Calculated properties

LaTiNbGe2 (I-4m2) by DFT (r2SCAN) => net spin moment 0.0 μ_B/atom
ScVCo (Imma, orthorhombic) by DFT (r2SCAN) => net spin moment 0.2 μ_B/atom
K2UGeTe4 (P2/m) by r²SCAN+rVV10 => net spin moment 0.0 μ_B/atom
MnHfTe$_{4}$ (P2/m, monoclinic) by r²SCAN+rVV10 => net spin moment 0.5 μ_B/atom